Computed values

When the vacancy–Si complex (V(N)–Si(B)) in hexagonal BN (at the measured lattice, charge -1, spin 1/2, about C2 symmetry, nucleus: N with 3 B at 1.40 to 1.44 Å, 2.76 Å from the atom with the most spin, mean of 2 alike) is calculated with HSE06, the smallest-magnitude principal value of the ¹⁴N hyperfine tensor is 1.37 MHz, the nitrogen-14 hyperfine interaction tensor eigenvalue with the middle absolute value is 1.71 MHz, the principal ¹⁴N hyperfine coupling constant of largest magnitude is 5.40 MHz and the core-polarization contribution to the ¹⁴N isotropic hyperfine coupling constant is -0.76 MHz.
When the aqueous cleavage of the B-N bond of B(NH2)(OH)-NHB(NH2)2 (a cluster model of boron nitride) by water (3 further explicit waters, in pure water, associative path) is calculated with DLPNO-CCSD(T)/CBS//B3LYP-D4 plus ωB97M-V/SMD solvation (remark: this method missed its lab check), the ΔG(separated reactants → reactant complex) at 25 °C is 21.0 kJ mol⁻¹, the ΔG of the first intermediate (adduct) vs. separated reactants at 25 °C is 83.1 kJ mol⁻¹, the G_rel of the 2nd TS (3 H transfers, T = 25 °C, zero at isolated reactants) is 94.1 kJ mol⁻¹, the free energy of intermediate 2 (an adduct) with respect to the isolated reactants at 25 °C is 10.6 kJ mol⁻¹, the Int3 adduct free energy vs. free reactants (25 °C) is 39.6 kJ mol⁻¹ and the relative Gibbs energy of TS4 (hydrogen transfer, 25 °C, separated reactants taken as zero) is 40.4 kJ mol⁻¹.